Calculated properties

The reaction OH* + iPrOH → OiPr* + H2O (iPrOH = isopropanol) on amorphous HfO2 with 6.7 OH/nm² (1.19 nm² cell, gas at 10 Pa) was studied in transition-state theory on ωB97M-V//r²SCAN+rVV10 (remark: r2SCAN+rVV10 missed its lab check on sticking probabilities; one patch of a glass that a learned potential made), where its log10 of the net rate per site in s⁻¹ at 150 °C, for this reaction in the absence of competing ones equals 2.9, its log10 of the net rate per site in s⁻¹ at 250 °C, for this reaction in the absence of competing ones equals 4.0, its log10 of the net rate per site in s⁻¹ at 350 °C, for this reaction in the absence of competing ones equals 3.8 and its log10 of the net rate per site in s⁻¹ at 450 °C, for this reaction in the absence of competing ones equals 3.6.